Simulation summary

formula & symmetry & theory & computed lowest direct bandgap [eV] \\
\hline
LiSr$_{2}$FeN$_{2}$ & P4$_{2}$/mnm, no. 136 & HSE06 & 1.59 \\